PdTe2Zr6 (P-62m)
functional: r²SCAN
density of states at the Fermi energy: 0.50 per eV per atom

La4RuPd3 (Pmm2)
functional: r²SCAN
density of states at the Fermi energy: 0.63 per eV per atom

Tl2NiPtO6 (C2/m)
functional: r2SCAN+U
density of states at the Fermi energy: 0.016 per eV per atom

Heusler Au2CeIn
functional: r²SCAN
density of states at the Fermi energy: 0.58 per eV per atom

GeNSr (P4/nmm)
functional: r²SCAN
density of states at the Fermi energy: 0.20 per eV per atom

CuHfLa2S5 (Cmc2_1)
functional: r²SCAN
density of states at the Fermi energy: 0.18 per eV per atom

Pd8Zr (I4/mmm)
functional: r²SCAN
density of states at the Fermi energy: 0.82 per eV per atom

Au2La4O (Cmce)
functional: r²SCAN
density of states at the Fermi energy: 0.86 per eV per atom

HfMo2Nb3 (P4/mmm)
functional: r²SCAN
density of states at the Fermi energy: 1.07 per eV per atom

FeSb2 (iron diantimonide) (I4/mcm)
functional: r²SCAN
density of states at the Fermi energy: 0.45 per eV per atom

Ga5Mg6Zn (Cmmm)
functional: r²SCAN
density of states at the Fermi energy: 0.33 per eV per atom

Ga3RuSr (C2/m)
functional: r²SCAN
density of states at the Fermi energy: 0.073 per eV per atom

HfPd2Zn3 (P6/mmm)
functional: r²SCAN
density of states at the Fermi energy: 0.57 per eV per atom

Pt8Ga2Si (C2/m)
functional: r²SCAN
density of states at the Fermi energy: 0.40 per eV per atom

LuNiOsSi2 (I-4m2)
functional: r²SCAN
density of states at the Fermi energy: 0.37 per eV per atom

AlCuTi2 (P4/mmm)
functional: r²SCAN
density of states at the Fermi energy: 0.53 per eV per atom